Calculated properties

Zr3GeB in Cmcm by DFT-r2SCAN → Zr 4d PDOS per atom integrated over occupied states 2.9, occupied Zr 4d band centre relative to EF -1.68 eV, Ge 4s PDOS per atom integrated over occupied states 1.4, occupied Ge 4s band centre relative to EF -8.57 eV, Ge 4p PDOS per atom integrated over occupied states 3.1, occupied Ge 4p band centre relative to EF -2.38 eV
AgAlGeSe4 in I-4 by r2SCAN+rVV10 shifted to the HSE06 gap → static refractive index n(0) 2.64, high-frequency dielectric constant ε∞ 6.98, n at 589 nm 2.92, Δn(λ → ∞) 0.025, Δn at 589 nm 0.040, threshold energy for direct absorption of 1 per micrometer 2.54 eV
SrPd3Sn2 in P6/mmm by DFT-r2SCAN → B0 94 GPa
Li2LaAcSi2 in P-3m1 by DFT-r2SCAN → volume 24.5 A^3/atom
LaMgCu2Al in I-4m2 by DFT-r2SCAN → ⟨V_Bader⟩(La) 23.4 Å³, ⟨V_Bader⟩(Mg) 6.9 Å³, ⟨V_Bader⟩(Cu) 25.0 Å³, ⟨V_Bader⟩(Al) 18.6 Å³
CuAuSi2 in P2/m by DFT-r2SCAN → imaginary dielectric function ε2 (interband only) at 0.5 eV 8.5, imaginary dielectric function ε2 (interband only) at 0.75 eV 12, imaginary dielectric function ε2 (interband only) at 1 eV 17, imaginary dielectric function ε2 (interband only) at 1.25 eV 21, imaginary dielectric function ε2 (interband only) at 1.5 eV 18, imaginary dielectric function ε2 (interband only) at 2 eV 15
Cs2Mg3MoF12 in C2/m by r2SCAN+U shifted to the HSE06 gap → theoretical absorption edge offset above Eg 1.67 eV, threshold energy for direct absorption of 10 per micrometer 6.23 eV, coefficient of direct absorption for 589 nm light 0.00 per μm, ideal solar cell efficiency for a 0.5 μm thick absorber with direct absorption only 0.2 %
BaMg2AgZn in I4mm by DFT-r2SCAN → (ρλ)_max (worst transport axis) 16.1 ×10⁻¹⁶ Ω m²